First-principles data

When CsI2 (space group C2/m) is calculated with r2SCAN (remark: without LO-TO splitting), the highest optical phonon frequency at Γ is 155 cm^-1.
We ran PBEsol on Ba2 K1 O5 Sb1 (space group Immm, #71) and found that its lowest ω_opt(Γ) (< 0 if imaginary) is 37.51 cm^-1, its average electronic part of the relative permittivity is 3.876 and its orientationally averaged refractive index in the long-wavelength limit is 1.969.
When Sr3 Zn4 (space group Immm, #71) is calculated with PET-OMAD-S (machine-learned potential) (remark: without LO-TO splitting), the highest optical phonon frequency at Γ is 163 cm^-1.
We ran SevenNet-0+D3(BJ) (machine-learned potential) on Li4 S6 Si1 Sn1 (space group Cm, #8) and found that its lowest ω_opt(Γ) (< 0 if imaginary) is 61.70 cm^-1.